orthorhombic intermetallic Lu2Pt3Pd3 (Pmmm, orthorhombic) by DFT (r2SCAN) => density 15.59 g/cm³, mean distance to the nearest neighbour 2.857 Å, lattice constant a 4.021 Å, lattice constant b 4.060 Å, lattice constant c 8.182 Å, mean distance from the Lu site to its 12 nearest neighbours 2.869 Å
cubic intermetallic CrNbZn4 (F-43m, cubic) by DFT (r2SCAN) => density 7.749 g/cm³, mean distance to the nearest neighbour 2.628 Å, lattice constant a 7.036 Å, mean distance from the Cr site to its 16 nearest neighbours 2.949 Å
trigonal TiPtS4 (titanium platinum sulfide) (P-3m1, trigonal) by HSE06+D3 => density 5.302 g/cm³, mean distance to the nearest neighbour 2.391 Å, lattice constant a 3.466 Å, lattice constant c 22.35 Å, mean distance from the Ti site to its 6 nearest neighbours 2.425 Å
tetragonal intermetallic CsFe2Bi2 (I4/mmm, tetragonal) by DFT-PBEsol => density 8.720 g/cm³, mean distance to the nearest neighbour 2.807 Å, lattice constant a 3.568 Å, lattice constant c 19.82 Å, mean distance from the Bi site to its 4 nearest neighbours 2.709 Å
TaPd4Au3 (I4/mmm) by DFT (r2SCAN) => density 15.38 g/cm³, mean distance to the nearest neighbour 2.778 Å, lattice constant a 4.039 Å, lattice constant c 15.85 Å, mean distance from the Ta site to its 12 nearest neighbours 2.787 Å
rhombohedral ordered ReS0.5Se0.5Te (R3m, rhombohedral) by r²SCAN+D3(BJ) => density 9.541 g/cm³, mean distance to the nearest neighbour 2.531 Å, lattice constant a 3.331 Å, lattice constant c 40.15 Å, mean distance from the Re site to its 6 nearest neighbours 2.585 Å
rhombohedral ordered Hg0.4Cd0.6Se (R3m, rhombohedral) by DFT (r2SCAN) => density 6.433 g/cm³, mean distance to the nearest neighbour 2.665 Å, lattice constant a 4.361 Å, lattice constant c 53.27 Å, mean distance from the Se site to its 4 nearest neighbours 2.668 Å
tetragonal CoLa2O4 (I4/mmm, tetragonal) by DFT (r2SCAN) => density 7.059 g/cm³, mean distance to the nearest neighbour 2.147 Å, lattice constant a 3.839 Å, lattice constant c 12.79 Å, mean distance from the Co site to its 4 nearest neighbours 1.919 Å
rhombohedral HfV2C2 (hafnium vanadium carbide) (R-3m, rhombohedral) by DFT-PBEsol => density 8.893 g/cm³, mean distance to the nearest neighbour 2.072 Å, lattice constant a 3.032 Å, lattice constant c 21.42 Å, mean distance from the V site to its 3 nearest neighbours 2.022 Å
trigonal Ti3C2 (titanium carbide) (P-3m1, trigonal) by DFT (r2SCAN) => density 4.612 g/cm³, mean distance to the nearest neighbour 2.097 Å, lattice constant a 3.088 Å, lattice constant c 7.308 Å, mean distance from the Ti site to its first shell of neighbours 2.136 Å
tetragonal intermetallic V2Ir3Ag (P4/mmm, tetragonal) by DFT (r2SCAN) => density 14.99 g/cm³, mean distance to the nearest neighbour 2.601 Å, lattice constant a 2.810 Å, lattice constant c 11.03 Å, mean distance from the Ag site to its 12 nearest neighbours 2.887 Å
tetragonal intermetallic NbCr6Mo (P4/mmm, tetragonal) by DFT-PBEsol => density 8.317 g/cm³, mean distance to the nearest neighbour 2.527 Å, lattice constant a 4.133 Å, lattice constant c 5.854 Å, mean distance from the Cr site to its 8 nearest neighbours 2.532 Å
rhombohedral intermetallic Ca4CdSn2 (R-3m, rhombohedral) by DFT (r2SCAN) => density 3.847 g/cm³, mean distance to the nearest neighbour 3.271 Å, lattice constant a 5.385 Å, lattice constant c 26.31 Å, mean distance from the Cd site to its 8 nearest neighbours 3.302 Å
monoclinic Mo5CrN6 (molybdenum chromium nitride) (C2/m, monoclinic) by DFT (r2SCAN) => density 8.614 g/cm³, mean distance to the nearest neighbour 2.095 Å, lattice constant a 5.585 Å, lattice constant b 8.858 Å, lattice constant c 5.019 Å, β of the conventional cell 107.0 °
monoclinic ordered Mg0.5Zn0.5S0.75Se0.25 (C2/m, monoclinic) by DFT-PBEsol => density 4.270 g/cm³, mean distance to the nearest neighbour 2.560 Å, lattice constant a 6.327 Å, lattice constant b 3.656 Å, lattice constant c 12.11 Å, β of the conventional cell 100.1 °
cubic BaSb (barium antimonide) (Fm-3m, cubic) by DFT (r2SCAN) => density 4.832 g/cm³, mean distance to the nearest neighbour 3.544 Å, lattice constant a 7.089 Å, shortest distance from Ba to another atom 3.544 Å
orthorhombic AsBGaSb (Pmm2, orthorhombic) by DFT (r2SCAN) => density 5.597 g/cm³, mean distance to the nearest neighbour 2.294 Å, lattice constant a 3.811 Å, lattice constant b 3.854 Å, lattice constant c 5.600 Å, mean distance from the Sb site to its 4 nearest neighbours 2.439 Å
MgZr2ScRu2 (P4/mmm) by DFT (r2SCAN) => density 6.703 g/cm³, mean distance to the nearest neighbour 2.827 Å
tetragonal Br4Cs2I2W (I4/mmm, tetragonal) by DFT (r2SCAN) => density 4.997 g/cm³, mean distance to the nearest neighbour 2.889 Å, lattice constant a 7.906 Å, lattice constant c 10.88 Å, mean distance from the W site to its 6 nearest neighbours 2.608 Å
orthorhombic Lu3NSi (Cmcm, orthorhombic) by DFT-PBEsol => density 10.23 g/cm³, mean distance to the nearest neighbour 2.439 Å, lattice constant a 3.504 Å, lattice constant b 11.72 Å, lattice constant c 8.960 Å, mean distance from the Lu site to its 2 nearest neighbours 2.344 Å
orthorhombic Cu2ZnGaTe4 (copper zinc gallium telluride) (Aem2, orthorhombic) by DFT (r2SCAN) => density 5.940 g/cm³, mean distance to the nearest neighbour 2.563 Å, lattice constant a 8.511 Å, lattice constant b 8.425 Å, lattice constant c 12.05 Å
rhombohedral GeO10SnZr3 (R3m, rhombohedral) by DFT (r2SCAN) => density 6.524 g/cm³, mean distance to the nearest neighbour 2.126 Å, lattice constant a 3.581 Å, lattice constant c 42.98 Å, mean distance from the Ge site to its 8 nearest neighbours 2.094 Å
cubic Zr2Mn6B (zirconium manganese boride) (Fm-3m, cubic) by DFT-PBEsol => density 7.560 g/cm³, mean distance to the nearest neighbour 2.184 Å, lattice constant a 7.716 Å, mean distance from the Mn site to its first shell of neighbours 2.028 Å
tetragonal Li8Si (lithium silicide) (I4/mmm, tetragonal) by DFT (r2SCAN) => density 0.891 g/cm³